Calculated properties

* Al2GeTe in I-42d, No. 122: HSE06+D3 theoretical band-gap energy 1.56 eV
* CuAgSn in P6_3/mmc, No. 194: vdW-DF3-opt2 mean atomic volume 17.9 Å³/atom
* Ga4SnSb2Se in I-42m, No. 121: r2SCAN with independent particles and G0W0's gap, where absorption reaches 1 per μm optical absorption edge taken at α = 1 μm⁻¹ 0.68 eV
* LiSiS2 in P2/m, No. 10: r2SCAN+rVV10 formation energy -1.02 eV per atom
* LaAu4Sn12 in Im-3: r2SCAN elastic shear modulus 28 GPa, Young's modulus (Y) 75 GPa
* BeCdSi2P4 in I-4, No. 82: strained cells' stresses (r2SCAN) P-wave modulus M as provided to AMSET 165 GPa
* In5As3Se3 in Pmm2, (010) surface: r2SCAN+rVV10 surface formation energy 0.61 J m-2
* InSnTe2 in R-3m, No. 166: r2SCAN+rVV10 net magnetic moment μ 0.00 μ_B/atom
* high-temperature cubic rubidium perchlorate: r2SCAN highest Γ-point phonon frequency without LO–TO splitting 1103 cm^-1
* YZr3N4 in Cmmm, No. 65: phonons alone in r2SCAN, at 300 K electron λ_mfp (300 K, r2SCAN) 5.7 nm
* MgAl2GeN4 in Pmn2_1, No. 31: Meep, on r2SCAN with the gap of HSE06 metalens zone efficiency at 365 nm 67 %
* BeHfTe in P4/nmm, No. 129: r2SCAN net magnetic moment μ 0.00 μ_B/atom
* ScNbNi2Sn2 in R3m, No. 160: AMSET without the carriers' screening of phonons (r2SCAN's bands fitted to HSE06's, with spin-orbit coupling) polar optical phonon (POP) fraction of intrinsic hole scattering at 600 K 86 %, best-to-worst-axis S²σ ratio at 600 K from AMSET, at the hole concentration that maximises the best-axis S²σ 3.2, AMSET best-axis power factor S²σ at optimal hole doping at 600 K 73.3 μW/(cm K²), AMSET electrical conductivity at 600 K for a hole concentration of 10¹⁹ cm⁻³ 37 S/cm, AMSET-calculated mobility at 600 K for a hole concentration of 10¹⁹ cm⁻³ 23 cm2/V·s
* SnSb2Te3 in P3m1, No. 156: HSE06 theoretical band-gap energy 0.00 eV
* Rb2AgAs(100) surface in Cmcm, No. 63: r2SCAN+rVV10 IP 1.81 eV
* LaAg4Ga2(041) surface in Cmmm, No. 65: PBEsol surface formation energy 1.04 J m-2